Simulation summary

1. Ca₃La₂UP₆ (space group C2/m): HSE06 theoretical minimum direct band gap 1.24 eV, theoretical electronic band gap Eg with SOC included 1.17 eV, theoretical Eg^dir (with SOC) 1.17 eV
2. CaMnOSe (space group Pca2₁): HSE06 theoretical minimum direct band gap 3.22 eV
3. SrPd(PO₄)₂ (space group P-3): r²SCAN theoretical minimum direct band gap 2.22 eV
4. stillwellite-type barium borophosphate: HSE06 theoretical minimum direct band gap 7.53 eV, theoretical electronic band gap Eg with SOC included 7.53 eV
5. α-Sr₂Cu(BO₃)₂: HSE06 theoretical minimum direct band gap 4.32 eV
6. HfCrFeAl (space group F-43m): HSE06 theoretical minimum direct band gap 1.67 eV, theoretical electronic band gap Eg with SOC included 1.21 eV
7. Sr₂VO(PO₄)₂ (space group Cc): HSE06 theoretical minimum direct band gap 2.98 eV
8. NbSBr (space group F-43m): HSE06 theoretical minimum direct band gap 1.38 eV